{"formula": "monoclinic HfO2", "sg": "P21/c", "case": "Lu on Hf's site next to Y on Hf's site, charge 0", "xc": "DFT (r2SCAN)", "remark": "such values missed their lab check", "O 1s EB(defective) − EB(pristine) in the initial-state picture for an atom 5.7 Å from the defect centre [eV]": 0.24}
{"formula": "monoclinic ZrO2", "case": "C–N defect pair (C_{O}–N_{O}), +3 charge state, on the oxygen site with 3 zirconium neighbors between 2.05 and 2.16 Å", "xc": "DFT (r2SCAN)", "remark": "such values missed their lab check", "O 1s EB(defective) − EB(pristine) in the initial-state picture for an atom 3.5 Å from the defect centre [eV]": 0.76, "O 1s EB(defective) − EB(pristine) in the initial-state picture for an atom 3.6 Å from the defect centre [eV]": 0.58, "O 1s EB(defective) − EB(pristine) in the initial-state picture for an atom 3.8 Å from the defect centre [eV]": 0.81, "O 1s EB(defective) − EB(pristine) in the initial-state picture for an atom 4.0 Å from the defect centre [eV]": 0.96}